1. monoclinic barium indium antimonide BaInSb [Cm, #8]: r2SCAN with spin–orbit coupling spin-splitting energy ΔE (VB) 49 meV, spin splitting Δ_CB 22 meV, spin-splitting parameter α of the conduction band 0.26 eV Å
2. Y6Pd2O [P21/c]: DFT (r2SCAN) N_4d(E_F) of Y in states/(eV·Y atom) 1.00, N_4d(E_F) of Pd in states/(eV·Pd atom) 0.14, N_2p(E_F) of O in states/(eV·O atom) 0.033
3. orthorhombic Ca5ScAg6 intermetallic [Cmmm, #65]: DFT (r2SCAN) NN Sc–Ag separation 2.96 Å, NN Ca–Ag separation 3.07 Å
4. Rb6SnBr8 [R-3]: hybrid DFT (HSE06) computed energy gap 4.3 eV
5. monoclinic C8H16N2S4 [P21/c, #14]: r2SCAN+rVV10 sulfur 3p occupation number per atom 4.1, S 3p-band center vs. VBM (occupied states) -2.02 eV
6. monoclinic potassium thallium gallium bromide K2TlGaBr4 [P2/m, #10]: r2SCAN+rVV10 E(VB) − E(VB−1) 0.04 eV
7. hexagonal SrNi2Sn intermetallic [P63/mmc, #194]: DFT (r2SCAN) NN Ni–Sn separation 2.53 Å, NN Sr–Ni separation 2.96 Å
8. rhombohedral potassium silver phosphide K3Ag3P2 [R-3m, #166]: r2SCAN+rVV10 hole effective mass m_h* in the (001) plane 0.67 m_e, m_h* along c 1.9 m_e
9. tetragonal silver manganese selenide Ag4MnSe4 [I-42m, #121]: hybrid DFT (HSE06) computed energy gap 0.0 eV
10. CeGdSe4S2 [Amm2]: r2SCAN+rVV10 density of states at the Fermi energy 0.37 per eV per atom
11. monoclinic SrPTe3 [P21/c, #14]: r2SCAN+rVV10 elastic modulus c11 45.0 GPa, elastic modulus c12 22.0 GPa, elastic modulus c13 21.2 GPa, elastic modulus c22 43.1 GPa, elastic modulus c23 23.3 GPa, elastic modulus c33 44.8 GPa
12. trigonal potassium lead manganese bromide KPbMn2Br8 [P-3, #147]: r2SCAN+U+rVV10 volume per atom 33 Å³/atom